First-principles data

Q: What does r2SCAN-D4/SMD//B3LYP-D4 with no outer waters give for the reaction [Zr(OH)4(H2O)2] + C3H7NO2 ⇌ [Zr(C3H6NO2)(OH)3(H2O)] + 2 H2O in aqueous solution (ligand, in any protonation state: L-alaninate) (remark: not checked against measurements, and ωB97M-V/SMD's mean absolute error on binding constants is 8.1 log units)?
A: The log Keq at 25 °C is 5.4.

Task: estimate the ωB97M-V//r2SCAN+rVV10 result for the reaction H2O(g) → OH* + H* (dissociative adsorption) at two neighbouring atoms of a step's edge (bare Si and bare Si) on otherwise H-covered 4H-SiC(000-1) with bilayer steps (2.62 nm² cell) (remark: not checked against measurements; a structure isn't fully relaxed; its electronic state is in doubt).
Answer: energy change on going from the separated reactants to the product -4.52 eV

Q: What does HISS give for interstitial H near the interface of amorphous HfO2 on amorphous Al2O3 (2.3 Å into the amorphous HfO2 from interface 2, bonded to 1 O at charge +1, bonded to 2 Hf at charge -1, Fermi level at the VBM of amorphous HfO2, against H2 molecules) (remark: one site in one model; not checked against measurements)?
A: The formation energy for a defect charge of +1 is -4.14 eV.

Q: What does r2SCAN+rVV10 give for Ta in place of Hf paired with N in place of O at the 180° domain wall on (010) in polar orthorhombic (Pca21) HfO2 (with the tetragonal pattern reversed and the polar layers in register, which is locally Pbca, charge 0, defect at (0, 0, 0) and (0.25, -0.25, 0.25) of the non-polar parent's cell, 3-fold O site, one defect per 53 Å² of wall) (remark: not checked against measurements)?
A: The domain-wall binding energy of the defect (positive = bound) is 0.084 eV and the energy difference between the two domains (absolute value) is 0.000 eV.

Q: What does rev-vdW-DF2//r2SCAN+rVV10 give for a full inhibitor layer of pyridine (bound by pyridine → pyridine*) on clean ruthenium (0001) surface (1.57 nm² cell, 2.5 molecules per nm²) (remark: r2SCAN+rVV10 missed its lab check on layers' densities and losses)?
A: The mean ΔEr per molecule is -2.15 eV and the re-adsorption reaction energy of the least strongly bound molecule is -1.90 eV.

Q: What does r2SCAN-D4/SMD//B3LYP-D4 with no outer waters give for the aqueous-phase ligand exchange [Co(H2O)6]²⁺ + C2F3O2⁻ → [Co(C2F3O2)(H2O)5]⁺ + H2O (ligand, in any protonation state: trifluoroacetate) (remark: the same calculation in ωB97M-V/SMD missed its lab check; the method's mean absolute error on like measurements is 8.8 log units)?
A: The log stability constant (log₁₀ K) at 25 °C is 3.0.

Q: What does r2SCAN-D4//ωB97X-D3(BJ) give for the gas-phase ion-pair formation e⁻ + RhBr(CO) → RhBr⁻ + CO⁺ + e⁻ (remark: not checked against measurements)?
A: The reaction threshold energy from thermochemistry at 0 K is 14.44 eV.

Q: What does LAK on r2SCAN geometries give for an H atom (neighbours Ga at 1.68 Å (which has 3 O), Zn at 1.76 Å (3 O); nearest O at 2.63 and 2.69 Å) at an O vacancy holding one H (charge +1; as H on metal; the missing O was bonded to 2 In, 1 Ga and 1 Zn; nearest metals Ga at 1.6 Å, Zn at 2.0 Å, In at 2.2 Å, In at 2.6 Å and Zn at 3.3 Å) in amorphous InGaZnO4 cooled from the melt at 3 K/ps (remark: such values missed their lab check, which had only other elements; a learned potential made the glass)?
A: The NQCC C_Q for ²H is 0.051 MHz and the EFG tensor asymmetry is 0.52.

Q: What does rev-vdW-DF2 with HSE06 band edges give for P on the Ga site in wurtzite GaN (with the pure elements as reservoirs) (remark: not checked against measurements)?
A: The formation energy (EF = Eg/2) is 0.27 eV and the preferred defect charge q with the electron chemical potential at mid-gap is 2 e.

Q: What does r²SCAN give for sub-stoichiometric tetragonal Hf0.5Zr0.5O2 (P42/nmc) with 3.12% uncompensated vacancies on O sites (stress-free, one quasi-random Hf16Zr16O62 cell) (remark: the same calculation in r2SCAN+rVV10 missed its lab check)?
A: The energy relative to the polar orthorhombic Pca2_1 phase is 46.0 meV per formula unit.

Q: What does CCSD(T)//ωB97X-D3(BJ) give for the gas-phase reaction Al(CH3)3 + Si(NH2)(OSiH3)3 → Al(CH3)2(NH2) + Si(CH3)(OSiH3)3 (second reactant: a molecular model of an amino group on oxide; surface modeled: silicon oxynitride) (remark: not checked against measurements)?
A: The reaction enthalpy ΔHr (298 K) is -40.8 kJ/mol.

Q: What does r2SCAN+rVV10 give for the reaction O-H* + HfCp(OMe)3 → O-Hf(OMe)3* + CpH (HfCp(OMe)3 = (cyclopentadienyl)trimethoxohafnium) on β-Si3N4(0001) slab carrying 6.0 OH and 6.0 NH surface groups per nm² (1.50 nm² cell) (remark: the slab has a lower form)?
A: The dTS(H–C) of the bond formed in the reaction is 1.36 Å, the dTS(Hf–O) of the bond formed in the reaction is 2.14 Å, the dTS(O–H) of the bond cleaved in the reaction is 1.29 Å and the lower bound on the imaginary frequency along the reaction coordinate at the transition state is 1071 cm^-1.

Task: estimate the rev-vdW-DF2 result for single Cr atom on freestanding pristine monolayer NbS2 in the 1H phase (where it lands, in a periodic sheet of 48 atoms).
Answer: WF, atom side 5.73 eV

Task: estimate the rev-vdW-DF2//r2SCAN+rVV10 result for the removal of one surface atom as InCl(g) on initially bare InP(110), after adsorbing 16.3 Cl per nm² (1.47 nm² cell) (remark: not checked against measurements; a rebuilt layer, which a real surface needn't reach; an upper bound).
Answer: energy cost of removal at the easiest site found, with any ligands abstracted from the surface 2.19 eV

Q: What does vdW-DF2 give for trisilylamine adsorbed on bare Ir(111) (coverage 0.98 per nm², reacted: split into Si3NH3 (on Ir) and 6 × H (on Ir), 6 Si-H bonds opened) (remark: the same calculation in r2SCAN+rVV10 missed its lab check)?
A: The E_ads for reactive adsorption from the gas phase (negative if exothermic) is -3.29 eV.

Q: What does r2SCAN-D4//PBE0-D3(BJ) give for the gas-phase reaction Si(CH3)3(N(C(CH3)(NCH3))(CH3)) → HMe-amd + Si(CH2)(CH3)2 (HMe-amd: N,N'-dimethylacetamidine) (remark: not checked against measurements)?
A: The heat of reaction, ΔH, at 298 K is 260.4 kJ/mol.